LDA (VWN) predicts that GaMg5 (No. 155) has a density of states within about 0.2 eV of the Fermi level of 0.416 states/eV per atom.
r2SCAN meta-GGA predicts that MnFeNiGa (F-43m) (at 10 GPa) has a density of states within about 0.2 eV of the Fermi level of 0.517 states/eV per atom, a mean Fermi velocity of 2.074 10⁵ m/s, a spin polarisation near the Fermi level of 72.77 % and a largest spin moment on one atom of 3.049 μB.
SCAN+rVV10 gives ZrHfO (No. 156) a density of states within about 0.2 eV of the Fermi level of 0.239 states/eV per atom and a mean Fermi velocity of 6.486 10⁵ m/s.
HSE06 hybrid DFT predicts that Co2N (No. 58) (+2.4% (001) biaxial strain) has a density of states within about 0.2 eV of the Fermi level of 0.413 states/eV per atom, an energy relative to the unstrained cell of 12.78 meV/atom and a mean in-plane stress, positive in tension of 9.463 GPa.
r2SCAN meta-GGA gives Ni2FeY3 (No. 123) a density of states within about 0.2 eV of the Fermi level of 0.612 states/eV per atom.
DFT-LDA gives MoCu2 (I4/mmm) (on the lattice of NbCu2) a density of states within about 0.2 eV of the Fermi level of 0.678 states/eV per atom and a mean Fermi velocity of 4.919 10⁵ m/s.
r2SCAN+SOC gives MgAu2Al (P63/mmc) a density of states within about 0.2 eV of the Fermi level of 0.201 states/eV per atom.
HSE06 hybrid DFT predicts that L12 Ni3Si has a density of states within about 0.2 eV of the Fermi level of 0.335 states/eV per atom and a mean Fermi velocity of 1.848 10⁵ m/s.
vdW-DF3-opt2 predicts that PdRh (No. 156) has a density of states within about 0.2 eV of the Fermi level of 1.783 states/eV per atom and a mean Fermi velocity of 2.680 10⁵ m/s.
HSE06 hybrid DFT predicts that Ru3Nb2La (No. 123) (+1.6% (100) biaxial strain) has a density of states within about 0.2 eV of the Fermi level of 0.527 states/eV per atom, an energy relative to the unstrained cell of 10.37 meV/atom and a mean in-plane stress, positive in tension of 5.662 GPa.
r2SCAN meta-GGA gives In4BaGeSi2 (No. 123) a density of states within about 0.2 eV of the Fermi level of 0.386 states/eV per atom.
HSE06 hybrid DFT gives Ta3V2W (Cmmm) a density of states within about 0.2 eV of the Fermi level of 0.978 states/eV per atom.